Calculated properties

According to DFT-r2SCAN, In2GaSb3 (Cc) (-1% biaxial strain in the (010) plane) has a lattice parameter a of 13.43 angstrom, a lattice parameter b of 7.882 angstrom, a cell length c of 8.610 angstrom, a density ρ of 5.658 g cm⁻³, an average nearest-neighbor distance ⟨d_NN⟩ of 2.704 angstrom and a minimum distance from Sb to its nearest neighbors of 2.640 angstrom.